the reaction PH* → H* + P* on Mo/Si-terminated tetragonal MoSi2(110) by rev-vdW-DF2 (remark: the saddle is mainly another motion than the bond's breaking) -> breaking P-H bond distance at the TS 1.45 Å, magnitude of the imaginary frequency at the transition state in the rigid-slab approximation 372 cm^-1, net atomic Bader charges summed over the adsorbate in the transition state -0.98 e, zero-point energy correction to the forward activation energy -0.03 eV